DFT results

interstitial Ga near the a-Al$_{2}$O$_{3}$/a-InGa$_{3}$Zn$_{2}$O$_{8}$ interface, d = 1.8 Å into a-InGa$_{3}$Zn$_{2}$O$_{8}$ (interface 1), coordination 4 O for charge +3 and 3 O + 1 Zn for charge +1 by HISS (remark: one site in one model; one charge is only metastable; the glass itself may hold the carrier; includes a wider rearrangement of the stack; not converged with the cell's size; an unsure charge correction; its depth differs with its charge; the same calculation in HSE06 missed its lab check) => +3/+2 trap level above the valence band edge of amorphous InGa$_{3}$Zn$_{2}$O$_{8}$ 4.23 eV
C_O near the a-HfO$_{2}$/a-InGa$_{3}$Zn$_{2}$O$_{8}$ interface, 6.8 Å deep in a-InGa$_{3}$Zn$_{2}$O$_{8}$, measured from interface 2 by HISS (remark: one site in one model; one charge is only metastable; the glass itself may hold the carrier; includes a wider rearrangement of the stack; the same calculation in HSE06 missed its lab check) => +2/+1 trap level above the valence band edge of amorphous InGa$_{3}$Zn$_{2}$O$_{8}$ 4.66 eV